DFT results

Formula & Symmetry & System & Method & Lattice parameter a [Å] & Unit cell dimension b [Å] & Unit-cell edge length c [Å] & Average bond length at the dopant site (6 nearest neighbors) [Å] & ΔV$_{atom}$/V$_{atom}$ [%] \\
\hline
NaCuO$_2$ (sodium cuprate(III)) & C2/m & Li$_{\mathrm{Na}}$ center, 1 in every 12 substituted & GGA-PBE & 6.604 & 2.768 & 6.090 & 2.307 & -1.603 \\